Simulation summary

1. Mn<sub>3</sub>Ge (No. 194): PBE (remark: doubtful) density of states within about 0.2 eV of the Fermi level 0.920 states/eV per atom, spin polarisation near the Fermi level 24.97 %